First-principles data

m-HfO$_2$, magnesium substituting for hafnium, charge -2, atom: Hf with 7 O at 2.00 to 2.30 Å, 3.2 Å from the defect by r2SCAN ΔSCF (remark: such values missed their lab check, which had only other elements; the frozen core may make Hf's shifts 10 to 20% too large) -> ΔBE(Hf 4f) vs. defect-free bulk -0.58 eV, initial-state Hf 4f binding-energy shift with respect to the pristine crystal -0.58 eV, final-state contribution to the Hf 4f core-level shift relative to the perfect crystal 0.00 eV